First-principles data

Calculations on the reaction P=O + H2O → P(OH)-OH of one molecule with one P=O bond in phosphosilicate glass with one P to eight Si (modelled as Si32P4O74) (at one 1.45 Å bond picked for a low transition state and for a low product, with the attacked P bonded to 4 O, and the double bond's O to 1 P, at the transition state) with r²SCAN+rVV10 (remark: the glass is a bond-switching model) yield a partial charge of the attacked phosphorus from Bader analysis of 3.72 e, a Bader atomic charge of O in the double bond of -1.40 e, an atoms-in-molecules (AIM) net charge of the molecule's oxygen of -1.32 e and a Bader charge on the transferred H atom of 0.64 e.